amorphous In-Ga-O with In:Ga = 1:1, O atom (bonded to 1 In and 2 Ga; 3.15 Å from the defect) at an O vacancy (charge +2; the missing O was bonded to 2 In and 1 Ga; nearest metals In at 2.1 Å, In at 2.7 Å, Ga at 3.0 Å, Ga at 3.0 Å and Ga at 3.2 Å) | LAK on r²SCAN geometries (remark: such values missed their lab check; a learned potential made the glass; includes a lasting rearrangement of the glass) | quadrupole coupling C_Q of ¹⁷O: -4.58 MHz
amorphous Ga-Zn oxide (Ga:Zn = 1:1), O atom (bonded to 2 Ga and 1 Zn; 3.10 Å from the defect) at an O vacancy (charge 0; the missing O was bonded to 2 Ga and 1 Zn; nearest metals Ga at 1.7 Å, Zn at 1.9 Å, Ga at 2.9 Å, Ga at 3.0 Å and Ga at 3.6 Å) | DFT-r2SCAN (remark: such values missed their lab check; a learned potential made the glass; includes a lasting rearrangement of the glass) | quadrupole coupling C_Q of ¹⁷O: 5.61 MHz | field-gradient asymmetry η: 0.31
amorphous In-Ga-O with In:Ga = 3:1, O atom (bonded to 3 In and 1 Ga at 1.94 to 2.34 Å), undefected host, quenched structure no. 8 | r²SCAN with semicore states (remark: such values missed their lab check; a learned potential made the glass) | quadrupole coupling C_Q of ¹⁷O: 2.82 MHz
amorphous In-Ga-Zn oxide (In:Ga:Zn = 1:4:1), O atom (bonded to 3 Ga and 1 Zn; 2.46 Å from the defect) at an O vacancy (charge 0; the missing O was bonded to 1 In, 1 Ga and 1 Zn; nearest metals Ga at 1.5 Å, In at 1.6 Å, Zn at 2.2 Å, Ga at 3.3 Å and Ga at 3.6 Å) | LAK on r²SCAN geometries (remark: such values missed their lab check; a learned potential made the glass; the sign means little, as η is near 1) | quadrupole coupling C_Q of ¹⁷O: -2.29 MHz
a-In–Ga–Zn–O with cation ratio In:Ga:Zn = 3:2:1, O atom (bonded to 3 In at 2.01 to 2.16 Å), undefected host, quenched structure no. 8 | LAK on r²SCAN geometries (remark: such values missed their lab check; a learned potential made the glass) | quadrupole coupling C_Q of ¹⁷O: 4.01 MHz
amorphous In-Ga-Zn oxide (In:Ga:Zn = 2:3:1), O atom (bonded to 3 Ga; 2.55 Å from the defect) at interstitial H (charge -1; as H on metal; nearest metals Ga at 1.5 Å, Ga at 2.4 Å, Ga at 2.8 Å, Ga at 3.1 Å and Ga at 3.3 Å) | HSE06 on r²SCAN geometries (remark: such values missed their lab check; a learned potential made the glass; usually not the lowest form at this charge; includes a lasting rearrangement of the glass) | quadrupole coupling C_Q of ¹⁷O: 4.53 MHz
amorphous In-Ga-O with In:Ga = 1:2, O atom (bonded to 1 In and 2 Ga; 3.48 Å from the defect) (the higher in coupling of 2 such) at an O vacancy (charge 0; the missing O was bonded to 3 Ga; nearest metals Ga at 1.6 Å, Ga at 2.0 Å, Ga at 2.1 Å, In at 3.3 Å and Ga at 3.4 Å) | HSE06 on r²SCAN geometries (remark: such values missed their lab check; a learned potential made the glass; includes a lasting rearrangement of the glass) | quadrupole coupling C_Q of ¹⁷O: 4.43 MHz
amorphous Ga-Zn-O with Ga:Zn = 1:5, O atom (bonded to 1 Ga and 2 Zn; to 1 Ga and 3 Zn without the defect; 3.01 Å from the defect) at an O vacancy (charge +2; the missing O was bonded to 2 Ga and 1 Zn; nearest metals Zn at 2.3 Å, Ga at 2.9 Å, Ga at 2.9 Å, Zn at 3.0 Å and Zn at 3.2 Å) | DFT-r2SCAN (remark: such values missed their lab check; a learned potential made the glass; includes a lasting rearrangement of the glass) | quadrupole coupling C_Q of ¹⁷O: 4.19 MHz | field-gradient asymmetry η: 0.66
amorphous In-Ga-O with In:Ga = 1:5, O atom (of a hydroxyl; neighbours Ga at 1.97 Å (which has 5 O), Ga at 2.10 Å (5 O), Ga at 2.23 Å (5 O); H at 0.964 Å; 0.96 Å from the defect) at interstitial H (charge -1; as a hydroxyl; nearest metals Ga at 2.6 Å, Ga at 2.6 Å, Ga at 2.7 Å, Ga at 2.8 Å and Ga at 3.0 Å) | HSE06 on r²SCAN geometries (remark: such values missed their lab check; a learned potential made the glass; metals trap two of the electrons, and in HSE06 such forms are almost never as stable as charge +1; includes a lasting rearrangement of the glass) | quadrupole coupling C_Q of ¹⁷O: -7.07 MHz | field-gradient asymmetry η: 0.53
amorphous In-Zn oxide (In:Zn = 2:1), O atom (bonded to 3 In and 1 Zn; 3.34 Å from the defect) at interstitial H (charge -1; as a hydroxyl; nearest metals Zn at 2.4 Å, In at 2.5 Å, Zn at 2.6 Å, In at 2.8 Å and In at 3.1 Å) | LAK on r²SCAN geometries (remark: such values missed their lab check; a learned potential made the glass; metals trap two of the electrons, and in HSE06 such forms are almost never as stable as charge +1; includes a lasting rearrangement of the glass) | quadrupole coupling C_Q of ¹⁷O: -1.99 MHz
a-In–Ga–Zn–O with cation ratio In:Ga:Zn = 1:2:1, O atom (bonded to 1 In and 3 Zn; 3.48 Å from the defect) at an O vacancy (charge +2; the missing O was bonded to 1 In, 1 Ga and 1 Zn; nearest metals Zn at 2.5 Å, In at 2.8 Å, Ga at 2.9 Å, Ga at 3.2 Å and Zn at 3.3 Å) | LAK on r²SCAN geometries (remark: such values missed their lab check; a learned potential made the glass) | quadrupole coupling C_Q of ¹⁷O: 3.25 MHz
amorphous In-Ga-Zn oxide (In:Ga:Zn = 2:1:3), O atom (bonded to 3 In and 1 Zn; 3.95 Å from the defect) at interstitial H (charge +1; as a hydroxyl; nearest metals Zn at 2.6 Å, Ga at 2.8 Å, In at 2.8 Å, In at 2.8 Å and Ga at 2.9 Å) | HSE06 on r²SCAN geometries (remark: such values missed their lab check; a learned potential made the glass; includes a lasting rearrangement of the glass) | quadrupole coupling C_Q of ¹⁷O: 3.15 MHz
amorphous In-Ga-O with In:Ga = 2:1, O atom (bonded to 2 In and 1 Ga; 3.81 Å from the defect) at interstitial H (charge -1; as H on metal; nearest metals Ga at 1.6 Å, In at 2.1 Å, Ga at 3.0 Å, Ga at 3.1 Å and Ga at 3.4 Å) | HSE06 on r²SCAN geometries (remark: such values missed their lab check; a learned potential made the glass; usually not the lowest form at this charge) | quadrupole coupling C_Q of ¹⁷O: 6.39 MHz
amorphous Ga-Zn oxide (Ga:Zn = 5:1), O atom (bonded to 3 Ga; 3.08 Å from the defect) at an O vacancy with one H 3.9 Å away (charge -1; as H on metal; the missing O was bonded to 2 Ga and 2 Zn; the metals nearest to the vacant site are Ga at 1.4 Å, Ga at 1.7 Å, Ga at 2.1 Å, Ga at 3.0 Å and Ga at 3.6 Å) | DFT-r2SCAN (remark: such values missed their lab check; a learned potential made the glass; metals trap two of the electrons) | quadrupole coupling C_Q of ¹⁷O: 5.29 MHz | field-gradient asymmetry η: 0.43
melt-quenched amorphous InGaZnO$_{4}$ (quench rate 3 K/ps), O atom (bonded to 1 In, 1 Ga and 1 Zn; 3.08 Å from the defect) at an O vacancy (charge +2; the missing O was bonded to 2 In and 1 Ga; nearest metals Ga at 2.3 Å, In at 2.5 Å, Zn at 2.6 Å, In at 2.9 Å and Zn at 3.2 Å) | DFT-r2SCAN (remark: such values missed their lab check; a learned potential made the glass; includes a lasting rearrangement of the glass) | quadrupole coupling C_Q of ¹⁷O: 4.15 MHz | field-gradient asymmetry η: 0.65
a-In–Ga–Zn–O with cation ratio In:Ga:Zn = 2:1:2, O atom (bonded to 3 In and 1 Zn; 3.89 Å from the defect) at an O vacancy (charge +2; the missing O was bonded to 1 In, 1 Ga and 1 Zn; nearest metals Ga at 1.9 Å, Zn at 2.0 Å, In at 2.6 Å, Ga at 3.3 Å and Ga at 3.3 Å) | DFT-r2SCAN (remark: such values missed their lab check; a learned potential made the glass; includes a lasting rearrangement of the glass; the sign means little, as η is near 1) | quadrupole coupling C_Q of ¹⁷O: 3.13 MHz | field-gradient asymmetry η: 0.99
amorphous Ga-Zn-O with Ga:Zn = 2:1, O atom (bonded to 2 Ga and 1 Zn at 1.80 to 1.92 Å), undefected host, quenched structure no. 5 | r²SCAN with semicore states (remark: such values missed their lab check; a learned potential made the glass) | quadrupole coupling C_Q of ¹⁷O: 4.56 MHz
amorphous In-Zn-O with In:Zn = 1:1, O atom (bonded to 2 In and 2 Zn; 3.93 Å from the defect) at interstitial H (charge +1; as a hydroxyl; nearest metals Zn at 2.2 Å, In at 2.6 Å, In at 2.7 Å, In at 2.7 Å and In at 2.9 Å) | DFT-r2SCAN (remark: such values missed their lab check; a learned potential made the glass) | quadrupole coupling C_Q of ¹⁷O: 1.95 MHz | field-gradient asymmetry η: 0.04
a-In–Ga–Zn–O with cation ratio In:Ga:Zn = 5:1:3, O atom (bonded to 4 In; 2.97 Å from the defect) at an O vacancy holding one H (charge +1; as H on metal; the missing O was bonded to 2 In and 2 Zn; nearest metals Zn at 1.9 Å, Zn at 2.0 Å, In at 2.2 Å, In at 2.4 Å and Ga at 3.3 Å) | DFT-r2SCAN (remark: such values missed their lab check; a learned potential made the glass) | quadrupole coupling C_Q of ¹⁷O: 2.73 MHz | field-gradient asymmetry η: 0.59
a-In–Ga–Zn–O with cation ratio In:Ga:Zn = 10:1:1, O atom (bonded to 3 In; 3.36 Å from the defect) at an O vacancy (charge 0; the missing O was bonded to 3 In and 1 Zn; nearest metals In at 2.1 Å, In at 2.1 Å, Zn at 2.6 Å, In at 2.9 Å and Zn at 3.7 Å) | DFT-r2SCAN (remark: such values missed their lab check; a learned potential made the glass) | quadrupole coupling C_Q of ¹⁷O: 3.11 MHz | field-gradient asymmetry η: 0.49
a-In–Ga–Zn–O with cation ratio In:Ga:Zn = 4:1:1, O atom (bonded to 3 In; 3.20 Å from the defect) at an O vacancy (charge +2; the missing O was bonded to 4 In; nearest metals In at 2.2 Å, In at 2.5 Å, In at 2.5 Å, In at 2.6 Å and In at 3.1 Å) | HSE06 on r²SCAN geometries (remark: such values missed their lab check; a learned potential made the glass) | quadrupole coupling C_Q of ¹⁷O: 4.47 MHz
a-In–Ga–Zn–O with cation ratio In:Ga:Zn = 1:3:6, O atom (bonded to 1 In and 3 Zn at 1.93 to 2.19 Å), undefected host, quenched structure no. 8 | LAK on r²SCAN geometries (remark: such values missed their lab check; a learned potential made the glass) | quadrupole coupling C_Q of ¹⁷O: 1.67 MHz
amorphous In-Zn-O with In:Zn = 1:2, O atom (bonded to 1 In and 3 Zn; 2.85 Å from the defect) at an O vacancy holding one H (charge -1; as H on metal; the missing O was bonded to 1 In and 3 Zn; nearest metals Zn at 1.9 Å, Zn at 2.1 Å, In at 2.3 Å, Zn at 2.4 Å and Zn at 2.8 Å) | HSE06 on r²SCAN geometries (remark: such values missed their lab check; a learned potential made the glass; it may ionize in a larger cell; metals trap two of the electrons, and in HSE06 such forms are almost never as stable as charge +1) | quadrupole coupling C_Q of ¹⁷O: -1.54 MHz
amorphous-phase Ga$_{2}$O$_{3}$, O atom (bonded to 3 Ga at 1.84 to 1.97 Å), undefected host, quenched structure no. 6 | LAK on r²SCAN geometries (remark: such values missed their lab check; a learned potential made the glass) | quadrupole coupling C_Q of ¹⁷O: 6.75 MHz
amorphous In-Zn-O with In:Zn = 5:1, O atom (bonded to 3 In and 1 Zn; to 3 In without the defect; 3.03 Å from the defect) at an O vacancy holding one H (charge +1; as H on metal; the missing O was bonded to 4 In; nearest metals In at 2.0 Å, In at 2.4 Å, In at 2.5 Å, In at 2.7 Å and Zn at 3.1 Å) | HSE06 on r²SCAN geometries (remark: such values missed their lab check; a learned potential made the glass) | quadrupole coupling C_Q of ¹⁷O: -2.95 MHz
a-In–Ga–Zn–O with cation ratio In:Ga:Zn = 3:1:1, O atom (neighbours Ga at 1.97 Å (which has 5 O), In at 2.13 Å (6 O), In at 2.13 Å (6 O), In at 2.60 Å (5 O); 2.71 Å from the defect) at an O vacancy holding two H (charge 0; as two H on metals; the missing O was bonded to 4 In; nearest metals In at 2.1 Å, In at 2.2 Å, In at 2.4 Å, In at 2.6 Å and In at 3.8 Å) | LAK on r²SCAN geometries (remark: such values missed their lab check; a learned potential made the glass; the structure isn't a minimum in HSE06) | quadrupole coupling C_Q of ¹⁷O: 2.74 MHz | field-gradient asymmetry η: 0.49
amorphous-phase In$_{2}$O$_{3}$, O atom (bonded to 4 In; 2.31 Å from the defect) at interstitial H (charge +1; as a hydroxyl; nearest metals In at 2.4 Å, In at 2.4 Å, In at 2.5 Å, In at 2.7 Å and In at 3.5 Å) | LAK on r²SCAN geometries (remark: such values missed their lab check; a learned potential made the glass; the structure isn't a minimum in HSE06; the sign means little, as η is near 1) | quadrupole coupling C_Q of ¹⁷O: -1.61 MHz
a-In–Ga–Zn–O with cation ratio In:Ga:Zn = 1:1:2, O atom (bonded to 3 In and 1 Zn at 2.03 to 2.39 Å), undefected host, quenched structure no. 8 | LAK on r²SCAN geometries (remark: such values missed their lab check; a learned potential made the glass) | quadrupole coupling C_Q of ¹⁷O: 1.80 MHz
amorphous In-Zn-O with In:Zn = 1:5, O atom (bonded to 4 Zn at 1.93 to 2.28 Å), undefected host, quenched structure no. 4 | LAK on r²SCAN geometries (remark: such values missed their lab check; a learned potential made the glass) | quadrupole coupling C_Q of ¹⁷O: 0.86 MHz